DFT results

S1 Te2 Zn3 in Imm2 was studied in r²SCAN, where its density equals 5.291 g/cm^3, its average distance from each atom to its closest neighbor equals 2.445 angstrom, its a-axis lattice constant equals 4.162 angstrom, its b equals 12.48 angstrom, its c-axis lattice parameter equals 5.842 angstrom and its Zn-site bond length averaged over the 4 nearest neighbours equals 2.548 angstrom.